DFT results

second transition state in the aqueous cleavage of the Si-Si bond of SiF3-SiH2CH3 (a cluster model of carbon-doped silicon) by F⁻, 3 further explicit waters, etchant at 1 mol/L, associative path; at this point: Si-O forms | ωB97M-V/SMD//B3LYP-D4 | Si-Si Wiberg bond order (bond to the leaving group): 0.87 | intrinsic atomic orbital charge on the central Si: 1.66 e | intrinsic atomic orbital charge on the leaving Si: 0.50 e | Si-O Wiberg bond order (forming bond): 0.15
alpha-cristobalite SiO₂ (101) surface carrying 4.9 × 10¹⁴ single silanols/cm², band of the Hf-O stretch of OH bonded to Hf (the 3rd highest in wavenumber of 3 such; one mode per cell) at the reacting site after the step O-Hf(C5H5)(OH)2* + H2O → O-Hf(OH)3* + CpH (earlier: HfCp(NMe2)3 binds at O-H and loses NMe2 as HNMe2, then H2O replaces the grafted group's NMe2 with OH, releasing HNMe2 (twice)), 1.6 nm² per periodic cell | r2SCAN+rVV10 (remark: the product may have lower forms) | mean length of the stretching bonds: 2.001 Å | Cartesian force constant between the bond's two atoms (along the bond): 16.8 eV/Å²
elementary step HCOOH* → CHOH* + O* on the Ru(101̄5) surface precovered by 2.4 Me-amd nm⁻², 1.69 nm² cell, Me-amd: N,N'-dimethylacetamidinate | rev-vdW-DF2 | O-C distance in the transition state (breaking bond): 1.89 Å | magnitude of the transition state's imaginary frequency (rigid slab): 291 cm-1 | net Bader charge on the adsorbate in the transition state: -0.77 e | zero-point correction to the forward barrier: -0.06 eV
in-plane diffusion of the O vacancy within the (100) twin boundary in monoclinic HfO₂, charge 0 | DD-PBE0 (remark: the same calculation in r2SCAN missed its lab check; not relaxed in its magnetic state) | migration barrier (along [001]): 1.94 eV | migration barrier in the easiest direction minus the bulk's: -0.14 eV | migration barrier in the easiest direction minus the bulk's, plus the segregation energy: -0.13 eV
Al(CH₃)₂Cl* → Al(CH₃)₂* + Cl* on I-precovered, Al-terminated Al₃Ta(110) (5.7 I/nm²), slab cell with a surface area of 1.4 nm² | RPBE//rev-vdW-DF2 (remark: the layer rearranges into a higher form than its reference, and a lower one may exist; any barrier to entering the layer is left out) | energy of the transition state relative to the gas-phase reactant: 0.66 eV
V_Si + 3 H near the SiO₂/Si₀.₇₅Ge₀.₂₅(001) interface, Si₀.₇₅Ge₀.₂₅ strained to the Si lattice, 3.5 angstroms inside the Si₀.₇₅Ge₀.₂₅ from interface 1 | r²SCAN (remark: one site in one model; a nearby site is lower; a lower state of another sort isn't counted; not checked against measurements) | binding energy (positive if bound) relative to 3 separate atoms of interstitial H 8.3 Å into the Si0.75Ge0.25 (Fermi level at the CBM of Si0.75Ge0.25): 5.63 eV
monoclinic gallium sesquioxide, vanadium replacing Ga, charge +1, spin 1/2, on the Ga site with 6 O at a mean 2.00 Å, about Cs symmetry, nucleus: Ga with 4 O at 1.83 to 1.88 Å, 3.47 Å from the atom with the most spin, mean of 2 alike | DD-PBE0 on HSE06 geometries (remark: the isotropic part lacks core polarization) | isotropic ⁶⁹Ga hyperfine coupling a: 4.57 MHz | axial ⁶⁹Ga hyperfine coupling b (A∥ = a + 2b): 0.62 MHz
alpha-quartz germanium(IV) oxide, diffusion of interstitial Al, path: the lowest for long-range travel along one line, charge +3 | r²SCAN (remark: a rival form or path lies close; not checked against measurements) | migration barrier at a hydrostatic volume change of -1.5%: 0.432 eV | migration barrier at a hydrostatic volume change of +1.5%: 0.450 eV | migration barrier at -2% biaxial strain in the (001) plane: 0.440 eV | migration barrier at +2% biaxial strain in the (001) plane: 0.433 eV | migration barrier at -1% strain under uniaxial stress along [100] in the most favourable orientation: 0.437 eV | migration barrier at +1% strain under uniaxial stress along [100] in the most favourable orientation: 0.430 eV